According to ωB97M-V//ωB97X-D3(BJ), the gas-phase reaction HfCp2Cl2 + cyclo[NHSiH2NHSiH2] → Hf(NHSiH2NHSiH2(cyclo[CHCHCHCHCH]))CpCl2 (second reactant: a molecular model of a silazane ring of two Si; surface modeled: silicon nitride) (remark: not checked against measurements; the new group bends back onto the metal, which a surface may not allow; a structure keeps a stray imaginary mode) has an enthalpy change of the reaction at 298 K of -21.9 kJ mol⁻¹, a ΔrG(100 °C, 1 bar) of 42.3 kJ mol⁻¹, a ΔrG(200 °C, 1 bar) of 60.9 kJ mol⁻¹, a ΔrG(300 °C, 1 bar) of 79.5 kJ mol⁻¹ and a ΔrG(400 °C, 1 bar) of 98.1 kJ mol⁻¹. At the HSE06 (relaxed in HSE06) level, the fluorine-on-oxygen substitutional defect in amorphous indium-gallium-zinc oxide (In:Ga:Zn molar ratio of 1:2:1) (on a threefold-coordinated O site with Zn (1.87, 1.91 Å) and In (1.99 Å) neighbors in the pristine host) (remark: a learned potential made the glass; not checked against measurements; one site in one model) shows a Fermi level, counted upwards from the conduction band minimum, at which the ion takes two electrons and parts into a neutral O vacancy and a distant ion (charge +1) of 0.05 eV. At the PBEsol on rescaled r2SCAN geometries level, an excess bromine atom in a-Ru50Ta50 (in one cell, at the highest saddle of the easiest endless path, with nearby atoms Ru 2.43, Ta 2.49, Ta 2.50, Ru 2.53, Ta 2.62, Ru 2.70, Ru 2.76 Å away, without zero-point energy) (remark: not checked against measurements; a most stable site has a host atom moved to another place, and a lower one may have been missed; for H in metallic glasses such barriers are mostly above the measured ones; a learned potential made the glass) shows a diffusion activation energy of 2.23 eV. At the PBEsol level, the band of the Si-N stretch of NH bonded to Hf and Si (mixed with the motion of the slab's own bonds; one mode per cell) at the reacting site after the step N-H* + HfCl4 → N-HfCl3* + HCl on α-cristobalite SiO2(101) at a coverage of 4.9 NH2 nm⁻² (1.6 nm² supercell) (remark: not checked against measurements; one of several forms of this termination; the product may have lower forms) shows an IR intensity per cell with the field normal to the surface of 100 km/mol. According to DD-r2SCAN, the Sb-F pair (Sb(Si)–F(i)) in diamond cubic Si (net spin moment: 0 μB for charge +2, 1 μB for charge +1) (remark: one charge is never the lowest (negative U); the pair isn't bound at some charges) has a transition level ε(+2/+1) measured from the VBM of 0.72 eV and a transition level ε(+2/+1) measured down from the CBM of 0.42 eV. At the PBEsol (partly with r2SCAN force constants) + T-matrix level, an As-for-Hf substitution (As(Hf)) in monoclinic HfO2 in P21/c (q = +1) (remark: not checked against measurements; the defect's scattering is probably a little low; a charged defect's resonance can depend on the cell's size; the host's anharmonic force constants fit less well than usual) shows a lowest phonon scattering resonance frequency (sharp or broad) from phase-shift analysis of 4.3 THz. At the HSE06 on r2SCAN geometries level, an O atom (bonded to 4 Zn; 3.64 Å from the defect) at an O vacancy holding one H (charge +1; as H on metal; the missing O was bonded to 1 Ga and 3 Zn; nearest metals Ga at 1.7 Å, Zn at 2.2 Å, Zn at 2.3 Å, Zn at 2.6 Å and Zn at 3.4 Å) in a-Ga-Zn-O (cation ratio Ga:Zn = 1:2) (remark: such values missed their lab check; a learned potential made the glass) shows an oxygen-17 quadrupolar coupling C_Q of 2.41 MHz. According to HSE06 on r2SCAN+rVV10 geometries, sphalerite-type AlN with Mg and Hf occupying 25% and 25% of the cation sublattice, respectively (zero stress, one Al24Mg12Hf12N48 special quasirandom structure (SQS)) (remark: not checked against measurements) has a ΔE vs. wurtzite (B4) of 179.6 meV per formula unit.